Relaxed structures from a DFT study of Ni at the Σ11 (332)[1-10] symmetric tilt grain boundary in fcc Cu

They can include metastable forms and reference structures, such as a clean host or a free molecule. Learned potentials proposed many of the starting structures, and made any amorphous part.

A periodic cell (Cu247Ni), relaxed in r2SCAN with the first 40 atoms held:
248
Lattice="10.1135 0 0 5.0567 11.8591 0 0 0 24.1077" pbc="T T T"
Cu 1.264 0.145 0.593
Cu 3.793 0.145 0.593
Cu 6.321 0.145 0.593
Cu 8.849 0.145 0.593
Cu 2.528 2.314 0.646
Cu 5.057 2.314 0.646
Cu 7.585 2.314 0.646
Cu 10.113 2.314 0.646
Cu 3.793 4.415 1.07
Cu 6.321 4.415 1.07
Cu 8.849 4.415 1.07
Cu 11.377 4.415 1.07
Cu 5.057 6.715 1.414
Cu 7.585 6.715 1.414
Cu 10.113 6.715 1.414
Cu 12.641 6.715 1.414
Cu 6.321 8.959 1.498
Cu 8.849 8.959 1.498
Cu 11.377 8.959 1.498
Cu 13.906 8.959 1.498
Cu 3.793 3.03 22.609
Cu 6.321 3.03 22.609
Cu 8.849 3.03 22.609
Cu 11.377 3.03 22.609
Cu 2.528 0.786 22.694
Cu 5.057 0.786 22.694
Cu 7.585 0.786 22.694
Cu 10.113 0.786 22.694
Cu 6.321 10.344 23.037
Cu 8.849 10.344 23.037
Cu 11.377 10.344 23.037
Cu 13.906 10.344 23.037
Cu 3.793 6.074 23.515
Cu 6.321 6.074 23.515
Cu 8.849 6.074 23.515
Cu 11.377 6.074 23.515
Cu 5.057 8.244 23.462
Cu 7.585 8.244 23.462
Cu 10.113 8.244 23.462
Cu 12.641 8.244 23.462
Cu 5.057 10.946 2.366
Cu 7.585 10.946 2.366
Cu 10.113 10.946 2.366
Cu 12.642 10.946 2.366
Cu 1.264 1.307 2.698
Cu 3.792 1.307 2.698
Cu 6.321 1.307 2.698
Cu 8.849 1.307 2.698
Cu 2.528 3.451 2.987
Cu 5.056 3.451 2.986
Cu 7.584 3.451 2.986
Cu 10.112 3.451 2.987
Cu 3.791 5.652 3.298
Cu 6.32 5.652 3.297
Cu 8.849 5.653 3.298
Cu 11.377 5.653 3.299
Cu 5.056 7.884 3.578
Cu 7.584 7.884 3.578
Cu 10.113 7.885 3.579
Cu 12.641 7.885 3.578
Cu 6.319 9.936 4.191
Cu 8.848 9.936 4.189
Cu 11.376 9.937 4.19
Cu 13.904 9.936 4.189
Cu 2.527 0.229 4.617
Cu 5.054 0.23 4.617
Cu 7.583 0.23 4.617
Cu 10.111 0.23 4.617
Cu 1.262 2.411 4.922
Cu 3.791 2.41 4.922
Cu 6.319 2.41 4.921
Cu 8.847 2.41 4.922
Cu 2.527 4.595 5.214
Cu 5.055 4.594 5.212
Cu 7.584 4.594 5.212
Cu 10.112 4.595 5.214
Cu 3.791 6.788 5.521
Cu 6.32 6.788 5.52
Cu 8.849 6.788 5.522
Cu 11.377 6.789 5.525
Cu 5.055 8.897 6.031
Cu 7.585 8.897 6.031
Cu 10.113 8.897 6.031
Cu 12.641 8.897 6.03
Cu 6.32 11.008 6.537
Cu 8.85 11.008 6.54
Cu 11.376 11.008 6.539
Cu 13.903 11.008 6.54
Cu 2.528 1.343 6.846
Cu 5.057 1.343 6.846
Cu 7.584 1.342 6.846
Cu 10.113 1.343 6.846
Cu 3.793 3.526 7.136
Cu 6.322 3.527 7.136
Cu 8.85 3.526 7.136
Cu 11.379 3.527 7.137
Cu 2.528 5.711 7.445
Cu 5.057 5.709 7.441
Cu 7.586 5.708 7.441
Cu 10.114 5.711 7.445
Cu 3.79 7.858 7.872
Cu 6.32 7.859 7.872
Cu 8.85 7.858 7.873
Cu 11.377 7.864 7.879
Cu 5.054 9.911 8.477
Cu 7.585 9.911 8.477
Cu 10.117 9.907 8.487
Cu 12.635 9.908 8.486
Cu 1.263 0.284 8.76
Cu 3.792 0.284 8.76
Cu 6.319 0.287 8.761
Cu 8.847 0.284 8.76
Cu 2.528 2.485 9.072
Cu 5.057 2.486 9.072
Cu 7.585 2.486 9.072
Cu 10.114 2.485 9.072
Cu 3.79 4.633 9.356
Cu 6.32 4.632 9.356
Cu 8.85 4.632 9.356
Cu 11.377 4.632 9.357
Cu 5.05 6.851 9.695
Cu 7.585 6.851 9.694
Cu 10.118 6.862 9.706
Cu 12.632 6.863 9.706
Ni 11.373 8.849 10.531
Cu 3.775 8.84 10.553
Cu 6.317 8.835 10.556
Cu 8.858 8.836 10.555
Cu 5.052 11.077 10.64
Cu 7.583 11.076 10.64
Cu 10.114 11.07 10.64
Cu 12.633 11.071 10.64
Cu 1.265 1.517 10.989
Cu 3.795 1.515 10.988
Cu 6.322 1.518 10.989
Cu 8.849 1.516 10.988
Cu 2.527 3.617 11.406
Cu 5.054 3.619 11.406
Cu 7.584 3.619 11.405
Cu 10.111 3.617 11.406
Cu 3.788 5.786 11.461
Cu 6.317 5.788 11.46
Cu 8.846 5.786 11.46
Cu 11.374 5.783 11.462
Cu 6.317 11.708 12.644
Cu 8.848 11.708 12.643
Cu 11.373 11.71 12.643
Cu 13.9 11.708 12.643
Cu 5.051 9.542 12.697
Cu 7.585 9.542 12.697
Cu 10.119 9.536 12.678
Cu 12.631 9.537 12.677
Cu 3.788 7.445 13.12
Cu 6.317 7.445 13.123
Cu 8.846 7.445 13.121
Cu 11.374 7.448 13.109
Cu 1.262 2.901 13.549
Cu 6.319 2.903 13.547
Cu 8.848 2.902 13.55
Cu 2.524 5.145 13.466
Cu 5.053 5.146 13.465
Cu 7.581 5.146 13.465
Cu 10.109 5.145 13.466
Cu 3.79 2.903 13.55
Cu 2.526 0.913 14.411
Cu 5.055 0.914 14.411
Cu 7.582 0.914 14.411
Cu 10.11 0.913 14.411
Cu 8.85 10.549 14.745
Cu 13.9 10.55 14.745
Cu 6.318 10.551 14.748
Cu 11.375 10.551 14.745
Cu 5.053 8.409 15.037
Cu 7.583 8.409 15.037
Cu 10.111 8.409 15.034
Cu 12.638 8.409 15.033
Cu 3.789 6.21 15.349
Cu 8.846 6.21 15.349
Cu 11.374 6.212 15.346
Cu 6.318 6.209 15.35
Cu 2.527 3.978 15.63
Cu 5.056 3.978 15.629
Cu 7.584 3.977 15.628
Cu 10.113 3.978 15.629
Cu 1.263 1.924 16.235
Cu 3.791 1.924 16.235
Cu 6.319 1.925 16.236
Cu 8.848 1.924 16.235
Cu 5.055 11.631 16.663
Cu 7.585 11.631 16.663
Cu 10.113 11.632 16.663
Cu 12.641 11.632 16.663
Cu 6.321 9.451 16.97
Cu 8.849 9.451 16.971
Cu 11.377 9.451 16.969
Cu 13.905 9.451 16.97
Cu 5.055 7.269 17.264
Cu 7.584 7.269 17.264
Cu 10.112 7.269 17.263
Cu 12.64 7.269 17.263
Cu 3.792 5.076 17.571
Cu 6.321 5.075 17.573
Cu 8.849 5.076 17.571
Cu 11.377 5.077 17.571
Cu 2.526 2.964 18.078
Cu 5.055 2.965 18.078
Cu 7.584 2.965 18.078
Cu 10.112 2.965 18.077
Cu 1.262 0.854 18.585
Cu 3.79 0.854 18.585
Cu 6.318 0.854 18.585
Cu 8.847 0.854 18.585
Cu 5.056 10.521 18.893
Cu 7.584 10.521 18.893
Cu 10.112 10.521 18.893
Cu 12.641 10.521 18.893
Cu 3.79 8.338 19.187
Cu 6.318 8.338 19.187
Cu 8.847 8.338 19.187
Cu 11.375 8.338 19.186
Cu 5.055 6.157 19.493
Cu 7.583 6.157 19.493
Cu 10.111 6.157 19.492
Cu 12.64 6.157 19.492
Cu 3.791 4.005 19.92
Cu 6.319 4.005 19.921
Cu 8.848 4.005 19.92
Cu 11.376 4.005 19.919
Cu 2.526 1.952 20.529
Cu 5.055 1.952 20.528
Cu 7.583 1.952 20.529
Cu 10.112 1.952 20.529
Cu 6.321 11.58 20.809
Cu 8.849 11.58 20.809
Cu 11.378 11.58 20.809
Cu 13.906 11.58 20.809
Cu 5.056 9.38 21.121
Cu 7.585 9.38 21.121
Cu 10.113 9.38 21.121
Cu 12.641 9.38 21.121
Cu 3.792 7.236 21.41
Cu 6.321 7.236 21.41
Cu 8.85 7.236 21.41
Cu 11.378 7.236 21.41
Cu 2.528 5.016 21.744
Cu 5.056 5.016 21.743
Cu 7.585 5.016 21.744
Cu 10.113 5.016 21.744

A periodic cell (Cu247Ni), relaxed in r2SCAN with the first 40 atoms held:
248
Lattice="10.1135 0 0 5.0567 11.8591 0 0 0 24.1077" pbc="T T T"
Cu 1.264 0.145 0.593
Cu 3.793 0.145 0.593
Cu 6.321 0.145 0.593
Cu 8.849 0.145 0.593
Cu 2.528 2.314 0.646
Cu 5.057 2.314 0.646
Cu 7.585 2.314 0.646
Cu 10.113 2.314 0.646
Cu 3.793 4.415 1.07
Cu 6.321 4.415 1.07
Cu 8.849 4.415 1.07
Cu 11.377 4.415 1.07
Cu 5.057 6.715 1.414
Cu 7.585 6.715 1.414
Cu 10.113 6.715 1.414
Cu 12.641 6.715 1.414
Cu 6.321 8.959 1.498
Cu 8.849 8.959 1.498
Cu 11.377 8.959 1.498
Cu 13.906 8.959 1.498
Cu 3.793 3.03 22.609
Cu 6.321 3.03 22.609
Cu 8.849 3.03 22.609
Cu 11.377 3.03 22.609
Cu 2.528 0.786 22.694
Cu 5.057 0.786 22.694
Cu 7.585 0.786 22.694
Cu 10.113 0.786 22.694
Cu 6.321 10.344 23.037
Cu 8.849 10.344 23.037
Cu 11.377 10.344 23.037
Cu 13.906 10.344 23.037
Cu 3.793 6.074 23.515
Cu 6.321 6.074 23.515
Cu 8.849 6.074 23.515
Cu 11.377 6.074 23.515
Cu 5.057 8.244 23.462
Cu 7.585 8.244 23.462
Cu 10.113 8.244 23.462
Cu 12.641 8.244 23.462
Cu 5.056 10.946 2.365
Cu 7.585 10.946 2.365
Cu 10.113 10.946 2.366
Cu 12.642 10.946 2.366
Cu 1.264 1.306 2.698
Cu 3.792 1.306 2.699
Cu 6.321 1.306 2.699
Cu 8.849 1.306 2.699
Cu 5.056 3.449 2.986
Cu 7.584 3.449 2.986
Cu 10.112 3.45 2.986
Cu 2.527 3.45 2.986
Cu 3.792 5.651 3.297
Cu 6.32 5.651 3.297
Cu 8.848 5.651 3.297
Cu 11.377 5.651 3.297
Cu 5.056 7.884 3.578
Cu 7.584 7.884 3.578
Cu 10.112 7.884 3.578
Cu 12.641 7.884 3.578
Cu 6.319 9.936 4.188
Cu 8.847 9.936 4.19
Cu 11.376 9.936 4.189
Cu 13.904 9.936 4.19
Cu 2.526 0.228 4.618
Cu 5.054 0.228 4.618
Cu 7.583 0.228 4.618
Cu 10.111 0.228 4.618
Cu 1.262 2.409 4.92
Cu 3.79 2.408 4.922
Cu 6.318 2.408 4.921
Cu 8.847 2.409 4.922
Cu 2.527 4.592 5.212
Cu 5.055 4.592 5.211
Cu 7.583 4.592 5.211
Cu 10.112 4.593 5.212
Cu 3.792 6.787 5.519
Cu 6.32 6.786 5.52
Cu 8.848 6.786 5.519
Cu 11.377 6.787 5.519
Cu 5.056 8.897 6.03
Cu 7.583 8.897 6.03
Cu 10.112 8.897 6.03
Cu 12.641 8.897 6.03
Cu 6.319 11.007 6.54
Cu 8.848 11.008 6.54
Cu 11.376 11.007 6.54
Cu 13.904 11.008 6.541
Cu 2.527 1.341 6.847
Cu 5.056 1.341 6.847
Cu 7.584 1.341 6.847
Cu 10.113 1.341 6.847
Cu 3.793 3.524 7.136
Cu 6.321 3.524 7.136
Cu 8.85 3.524 7.136
Cu 11.378 3.524 7.136
Cu 2.528 5.706 7.44
Cu 5.056 5.706 7.439
Cu 7.586 5.706 7.439
Cu 10.114 5.705 7.44
Cu 3.789 7.857 7.871
Cu 6.32 7.856 7.871
Cu 8.85 7.857 7.871
Cu 11.376 7.858 7.869
Cu 5.054 9.908 8.482
Cu 7.584 9.908 8.482
Cu 10.112 9.909 8.483
Cu 12.639 9.909 8.483
Cu 1.262 0.283 8.764
Cu 3.791 0.284 8.764
Cu 6.319 0.284 8.764
Cu 8.847 0.284 8.764
Cu 2.528 2.484 9.072
Cu 5.056 2.485 9.073
Cu 7.585 2.484 9.073
Cu 10.113 2.484 9.071
Cu 3.791 4.63 9.355
Cu 6.32 4.63 9.355
Cu 8.848 4.63 9.355
Cu 11.376 4.629 9.358
Cu 5.049 6.846 9.691
Cu 7.585 6.846 9.692
Cu 10.118 6.843 9.694
Cu 12.628 6.844 9.694
Cu 3.786 8.828 10.564
Cu 6.316 8.83 10.564
Cu 8.845 8.828 10.563
Cu 11.372 8.821 10.577
Cu 5.052 11.076 10.644
Cu 7.582 11.076 10.644
Cu 10.11 11.075 10.645
Cu 12.637 11.074 10.645
Cu 1.265 1.524 10.992
Cu 3.79 1.528 10.995
Cu 6.322 1.524 10.992
Cu 8.854 1.528 10.995
Cu 2.518 3.638 11.4
Cu 5.052 3.629 11.402
Cu 7.585 3.628 11.402
Cu 10.12 3.637 11.4
Cu 3.773 5.797 11.458
Cu 6.316 5.793 11.459
Cu 8.86 5.795 11.459
Ni 11.372 5.788 11.452
Cu 6.316 11.717 12.646
Cu 8.846 11.716 12.646
Cu 11.373 11.715 12.647
Cu 13.9 11.716 12.646
Cu 10.111 9.546 12.705
Cu 12.636 9.546 12.705
Cu 5.052 9.551 12.702
Cu 7.582 9.55 12.702
Cu 11.373 7.437 13.108
Cu 3.789 7.451 13.122
Cu 6.315 7.452 13.121
Cu 8.842 7.451 13.121
Cu 1.262 2.907 13.543
Cu 3.789 2.908 13.54
Cu 6.318 2.91 13.542
Cu 8.847 2.908 13.54
Cu 2.516 5.155 13.454
Cu 5.049 5.154 13.46
Cu 7.583 5.154 13.461
Cu 10.116 5.155 13.455
Cu 2.525 0.923 14.412
Cu 5.054 0.924 14.413
Cu 7.581 0.924 14.413
Cu 10.109 0.923 14.412
Cu 6.317 10.559 14.752
Cu 8.846 10.559 14.752
Cu 11.374 10.56 14.753
Cu 13.901 10.559 14.752
Cu 5.051 8.414 15.038
Cu 7.582 8.414 15.038
Cu 10.112 8.413 15.035
Cu 12.636 8.413 15.036
Cu 3.788 6.211 15.347
Cu 6.317 6.214 15.346
Cu 8.845 6.212 15.347
Cu 11.374 6.213 15.345
Cu 2.528 3.982 15.621
Cu 5.055 3.981 15.622
Cu 7.584 3.98 15.623
Cu 10.111 3.981 15.622
Cu 1.262 1.931 16.236
Cu 3.79 1.93 16.237
Cu 6.319 1.93 16.238
Cu 8.848 1.93 16.238
Cu 5.055 11.637 16.666
Cu 7.583 11.637 16.666
Cu 10.112 11.638 16.667
Cu 12.64 11.638 16.667
Cu 6.32 9.455 16.972
Cu 8.849 9.455 16.972
Cu 11.376 9.455 16.972
Cu 13.904 9.455 16.972
Cu 5.054 7.271 17.263
Cu 7.582 7.271 17.263
Cu 10.111 7.271 17.261
Cu 12.639 7.271 17.262
Cu 3.792 5.077 17.569
Cu 6.32 5.077 17.567
Cu 8.849 5.077 17.57
Cu 11.377 5.077 17.568
Cu 2.526 2.968 18.078
Cu 5.055 2.968 18.078
Cu 7.584 2.968 18.078
Cu 10.112 2.968 18.079
Cu 1.261 0.857 18.587
Cu 3.79 0.858 18.588
Cu 6.318 0.858 18.588
Cu 8.847 0.857 18.588
Cu 5.055 10.523 18.895
Cu 7.583 10.523 18.895
Cu 10.111 10.523 18.895
Cu 12.64 10.523 18.895
Cu 3.789 8.339 19.186
Cu 6.318 8.339 19.187
Cu 8.846 8.338 19.186
Cu 11.374 8.339 19.186
Cu 5.054 6.158 19.491
Cu 7.582 6.158 19.491
Cu 10.111 6.158 19.491
Cu 12.639 6.158 19.491
Cu 3.79 4.007 19.92
Cu 6.319 4.007 19.919
Cu 8.848 4.007 19.92
Cu 11.376 4.007 19.919
Cu 2.526 1.954 20.53
Cu 5.054 1.955 20.53
Cu 7.583 1.955 20.53
Cu 10.112 1.954 20.53
Cu 6.321 11.581 20.81
Cu 8.849 11.581 20.81
Cu 11.377 11.581 20.81
Cu 13.906 11.581 20.81
Cu 5.056 9.38 21.121
Cu 7.584 9.38 21.121
Cu 10.112 9.38 21.121
Cu 12.641 9.38 21.121
Cu 3.792 7.236 21.41
Cu 6.321 7.236 21.41
Cu 8.849 7.236 21.41
Cu 11.377 7.236 21.41
Cu 2.528 5.017 21.744
Cu 5.056 5.017 21.743
Cu 7.585 5.017 21.743
Cu 10.113 5.017 21.743

A periodic cell (Cu247Ni), relaxed in r2SCAN with the first 40 atoms held:
248
Lattice="10.1135 0 0 5.0567 11.8591 0 0 0 24.1077" pbc="T T T"
Cu 1.264 0.145 0.593
Cu 3.793 0.145 0.593
Cu 6.321 0.145 0.593
Cu 8.849 0.145 0.593
Cu 2.528 2.314 0.646
Cu 5.057 2.314 0.646
Cu 7.585 2.314 0.646
Cu 10.113 2.314 0.646
Cu 3.793 4.415 1.07
Cu 6.321 4.415 1.07
Cu 8.849 4.415 1.07
Cu 11.377 4.415 1.07
Cu 5.057 6.715 1.414
Cu 7.585 6.715 1.414
Cu 10.113 6.715 1.414
Cu 12.641 6.715 1.414
Cu 6.321 8.959 1.498
Cu 8.849 8.959 1.498
Cu 11.377 8.959 1.498
Cu 13.906 8.959 1.498
Cu 3.793 3.03 22.609
Cu 6.321 3.03 22.609
Cu 8.849 3.03 22.609
Cu 11.377 3.03 22.609
Cu 2.528 0.786 22.694
Cu 5.057 0.786 22.694
Cu 7.585 0.786 22.694
Cu 10.113 0.786 22.694
Cu 6.321 10.344 23.037
Cu 8.849 10.344 23.037
Cu 11.377 10.344 23.037
Cu 13.906 10.344 23.037
Cu 3.793 6.074 23.515
Cu 6.321 6.074 23.515
Cu 8.849 6.074 23.515
Cu 11.377 6.074 23.515
Cu 5.057 8.244 23.462
Cu 7.585 8.244 23.462
Cu 10.113 8.244 23.462
Cu 12.641 8.244 23.462
Cu 5.057 10.947 2.365
Cu 7.585 10.946 2.366
Cu 10.114 10.946 2.365
Cu 12.642 10.946 2.366
Cu 1.264 1.306 2.699
Cu 3.792 1.306 2.698
Cu 6.321 1.306 2.698
Cu 8.849 1.306 2.699
Cu 2.527 3.45 2.986
Cu 5.056 3.449 2.985
Cu 7.584 3.45 2.986
Cu 10.112 3.452 2.988
Cu 3.792 5.651 3.296
Cu 6.32 5.651 3.296
Cu 8.849 5.651 3.297
Cu 11.377 5.651 3.297
Cu 5.056 7.884 3.578
Cu 7.584 7.884 3.577
Cu 10.112 7.884 3.578
Cu 12.641 7.885 3.577
Cu 6.319 9.936 4.189
Cu 8.847 9.936 4.189
Cu 11.376 9.936 4.189
Cu 13.905 9.936 4.189
Cu 2.526 0.229 4.618
Cu 5.054 0.229 4.617
Cu 7.583 0.229 4.618
Cu 10.111 0.228 4.619
Cu 1.261 2.41 4.922
Cu 3.79 2.409 4.921
Cu 6.318 2.408 4.921
Cu 8.847 2.41 4.922
Cu 2.527 4.593 5.211
Cu 5.055 4.592 5.21
Cu 7.584 4.593 5.212
Cu 10.112 4.596 5.217
Cu 3.791 6.787 5.517
Cu 6.321 6.787 5.518
Cu 8.849 6.787 5.519
Cu 11.377 6.787 5.519
Cu 5.056 8.896 6.029
Cu 7.585 8.897 6.03
Cu 10.112 8.898 6.03
Cu 12.64 8.897 6.03
Cu 6.32 11.007 6.54
Cu 8.848 11.008 6.539
Cu 11.376 11.008 6.54
Cu 13.905 11.007 6.54
Cu 2.527 1.342 6.847
Cu 5.056 1.342 6.847
Cu 7.585 1.342 6.847
Cu 10.113 1.341 6.848
Cu 3.793 3.525 7.135
Cu 6.322 3.524 7.135
Cu 8.851 3.526 7.136
Cu 11.378 3.526 7.136
Cu 2.529 5.707 7.436
Cu 5.057 5.705 7.436
Cu 7.586 5.706 7.437
Cu 10.114 5.713 7.449
Cu 3.789 7.856 7.867
Cu 6.323 7.856 7.867
Cu 8.854 7.856 7.872
Cu 11.37 7.856 7.871
Cu 5.055 9.905 8.481
Cu 7.585 9.906 8.48
Cu 10.112 9.907 8.48
Cu 12.639 9.906 8.48
Cu 1.263 0.281 8.763
Cu 3.791 0.282 8.763
Cu 6.318 0.282 8.763
Cu 8.847 0.281 8.764
Cu 2.527 2.486 9.072
Cu 5.057 2.486 9.071
Cu 7.587 2.486 9.072
Cu 10.114 2.484 9.073
Cu 3.79 4.631 9.353
Cu 6.321 4.63 9.353
Cu 8.854 4.635 9.354
Cu 11.371 4.636 9.355
Cu 5.053 6.847 9.684
Cu 7.593 6.844 9.683
Ni 10.109 6.837 9.675
Cu 12.626 6.846 9.682
Cu 3.785 8.825 10.563
Cu 6.319 8.825 10.563
Cu 8.854 8.806 10.556
Cu 11.362 8.807 10.556
Cu 5.053 11.072 10.643
Cu 7.583 11.069 10.643
Cu 10.109 11.067 10.643
Cu 12.636 11.069 10.643
Cu 1.266 1.522 10.991
Cu 3.794 1.522 10.989
Cu 6.323 1.522 10.989
Cu 8.851 1.522 10.991
Cu 2.524 3.629 11.402
Cu 5.055 3.627 11.401
Cu 7.586 3.628 11.402
Cu 10.112 3.626 11.403
Cu 3.786 5.798 11.455
Cu 6.319 5.798 11.455
Cu 8.855 5.806 11.451
Cu 11.364 5.808 11.45
Cu 6.316 11.714 12.645
Cu 8.845 11.715 12.645
Cu 11.372 11.715 12.644
Cu 13.901 11.714 12.645
Cu 5.052 9.546 12.701
Cu 7.582 9.547 12.699
Cu 10.109 9.546 12.698
Cu 12.636 9.547 12.699
Cu 3.788 7.448 13.126
Cu 6.315 7.448 13.125
Cu 8.843 7.448 13.125
Cu 11.372 7.448 13.125
Cu 1.262 2.906 13.543
Cu 3.79 2.905 13.542
Cu 6.318 2.905 13.542
Cu 8.847 2.905 13.543
Cu 2.522 5.15 13.458
Cu 7.582 5.149 13.458
Cu 5.052 5.151 13.459
Cu 10.109 5.151 13.459
Cu 2.525 0.92 14.412
Cu 5.053 0.92 14.413
Cu 7.582 0.92 14.412
Cu 10.11 0.919 14.413
Cu 8.845 10.557 14.75
Cu 11.373 10.557 14.749
Cu 6.317 10.557 14.751
Cu 13.902 10.557 14.751
Cu 5.053 8.413 15.041
Cu 7.581 8.413 15.039
Cu 10.109 8.413 15.038
Cu 12.637 8.413 15.039
Cu 3.788 6.21 15.348
Cu 6.317 6.21 15.347
Cu 8.845 6.211 15.347
Cu 11.374 6.211 15.348
Cu 2.527 3.979 15.624
Cu 5.055 3.979 15.623
Cu 7.583 3.979 15.625
Cu 10.112 3.98 15.624
Cu 1.262 1.928 16.236
Cu 3.79 1.928 16.237
Cu 6.319 1.927 16.237
Cu 8.847 1.928 16.237
Cu 5.055 11.636 16.666
Cu 7.583 11.636 16.666
Cu 10.112 11.636 16.666
Cu 12.64 11.635 16.666
Cu 6.32 9.454 16.973
Cu 8.848 9.454 16.972
Cu 11.376 9.454 16.972
Cu 13.904 9.454 16.973
Cu 5.054 7.27 17.264
Cu 7.583 7.27 17.263
Cu 10.111 7.27 17.263
Cu 12.639 7.27 17.263
Cu 3.792 5.076 17.569
Cu 6.32 5.076 17.569
Cu 8.848 5.076 17.569
Cu 11.377 5.076 17.57
Cu 2.526 2.966 18.079
Cu 5.055 2.967 18.078
Cu 7.583 2.966 18.079
Cu 10.112 2.967 18.078
Cu 1.261 0.856 18.587
Cu 3.789 0.856 18.587
Cu 6.318 0.856 18.587
Cu 8.846 0.856 18.587
Cu 5.055 10.522 18.895
Cu 7.583 10.522 18.895
Cu 10.112 10.523 18.895
Cu 12.64 10.522 18.895
Cu 3.789 8.339 19.187
Cu 6.318 8.339 19.187
Cu 8.846 8.339 19.187
Cu 11.374 8.338 19.187
Cu 5.055 6.157 19.491
Cu 7.583 6.158 19.491
Cu 10.111 6.157 19.491
Cu 12.64 6.157 19.491
Cu 3.791 4.006 19.92
Cu 6.319 4.006 19.92
Cu 8.848 4.006 19.92
Cu 11.376 4.006 19.92
Cu 2.526 1.954 20.53
Cu 5.055 1.954 20.529
Cu 7.583 1.954 20.53
Cu 10.112 1.954 20.529
Cu 6.321 11.581 20.81
Cu 8.849 11.581 20.81
Cu 11.377 11.581 20.81
Cu 13.906 11.581 20.81
Cu 5.056 9.38 21.121
Cu 7.584 9.38 21.121
Cu 10.113 9.38 21.121
Cu 12.641 9.38 21.122
Cu 3.793 7.236 21.41
Cu 6.321 7.236 21.41
Cu 8.849 7.236 21.41
Cu 11.378 7.236 21.41
Cu 2.528 5.016 21.744
Cu 5.057 5.016 21.743
Cu 7.585 5.016 21.743
Cu 10.113 5.016 21.744
